{"compound": "tetragonal Ca2CuGa3Al4", "space_group": "P-4m2", "method": "optB88-vdW", "density of states within about 0.2 eV of the Fermi energy [states/eV per atom]": 0.229}
{"compound": "Pt", "space_group": "R-3m", "system": "+2% biaxial strain in the (0001) plane", "method": "r2SCAN", "density of states within about 0.2 eV of the Fermi energy [states/eV per atom]": 1.898, "mean Fermi speed [10⁵ m/s]": 3.230, "mean biaxial stress (tension positive) [GPa]": 5.465}
{"compound": "tetragonal SnSe", "space_group": "I4/mmm", "method": "WC", "density of states within about 0.2 eV of the Fermi energy [states/eV per atom]": 0.127}
{"compound": "tetragonal RuPt3", "space_group": "P4/nmm", "system": "at p = 5 GPa", "method": "PBEsol", "density of states within about 0.2 eV of the Fermi energy [states/eV per atom]": 1.255}
{"compound": "orthorhombic TiTaIrRu5", "space_group": "Pmm2", "method": "r2SCAN", "density of states within about 0.2 eV of the Fermi energy [states/eV per atom]": 1.091, "Hill-averaged shear modulus GH [GPa]": 130.7, "Young's modulus (Voigt–Reuss–Hill average) [GPa]": 341.0, "ν (Hill average)": 0.304, "polycrystalline longitudinal sound velocity [km/s]": 5.880, "polycrystalline transverse sound velocity [km/s]": 3.119}
{"compound": "monteponite (CdO)", "method": "PBEsol", "density of states within about 0.2 eV of the Fermi energy [states/eV per atom]": 0.242, "mean Fermi speed [10⁵ m/s]": 2.339, "Hill-averaged shear modulus GH [GPa]": 49.08, "Young's modulus (Voigt–Reuss–Hill average) [GPa]": 132.4, "energy difference ΔE with respect to the wurtzite phase [meV/atom]": -55.13, "ν (Hill average)": 0.349}
{"compound": "rhombohedral Nb3Mo3SnGe", "space_group": "R3", "method": "PBEsol", "density of states within about 0.2 eV of the Fermi energy [states/eV per atom]": 0.403, "Hill-averaged shear modulus GH [GPa]": 108.2, "Young's modulus (Voigt–Reuss–Hill average) [GPa]": 278.1, "elastic modulus C11 [GPa]": 354.9, "elastic modulus C12 [GPa]": 139.8, "elastic modulus C13 [GPa]": 151.9}
{"compound": "rhombohedral Pt2RuAl4", "space_group": "R3m", "system": "fixed Ni2RuAl4 cell", "method": "PBEsol", "remark": "doubtful: the average over energy may be far from the value at the Fermi level itself, and can even change the other way", "density of states within about 0.2 eV of the Fermi energy [states/eV per atom]": 0.548}
{"compound": "rhombohedral NiAu", "space_group": "R-3m", "method": "TPSS", "density of states within about 0.2 eV of the Fermi energy [states/eV per atom]": 1.231, "mean Fermi speed [10⁵ m/s]": 3.035, "electron spin polarization in an energy window around EF [%]": -68.69, "highest spin magnetic moment among all atomic sites [μ_B]": 0.483}
{"compound": "Pd4CuAg", "space_group": "C2/m", "system": "on the lattice of Pd4CuIn", "method": "PBEsol", "density of states within about 0.2 eV of the Fermi energy [states/eV per atom]": 1.458}
{"compound": "tetragonal Y2Pt2In", "space_group": "P4/mbm", "system": "(001) plane strained biaxially by +3%, remaining dimensions unchanged", "method": "PBEsol", "remark": "doubtful", "density of states within about 0.2 eV of the Fermi energy [states/eV per atom]": 0.514}
{"compound": "tetragonal ZrNbGa", "space_group": "I4/mmm", "method": "WC", "density of states within about 0.2 eV of the Fermi energy [states/eV per atom]": 0.841}
{"compound": "tetragonal U3Si", "method": "optB88-vdW", "density of states within about 0.2 eV of the Fermi energy [states/eV per atom]": 2.188}
{"compound": "orthorhombic AgIrCu2Al2", "space_group": "Fmm2", "method": "optB88-vdW", "density of states within about 0.2 eV of the Fermi energy [states/eV per atom]": 0.310}
{"compound": "B11 TiAu", "method": "optB86b-vdW", "density of states within about 0.2 eV of the Fermi energy [states/eV per atom]": 0.540, "mean Fermi speed [10⁵ m/s]": 4.168}
{"compound": "Co2Pt2Cu", "space_group": "Imm2", "method": "r2SCAN", "density of states within about 0.2 eV of the Fermi energy [states/eV per atom]": 0.802, "electron spin polarization in an energy window around EF [%]": -61.59, "highest spin magnetic moment among all atomic sites [μ_B]": 2.020}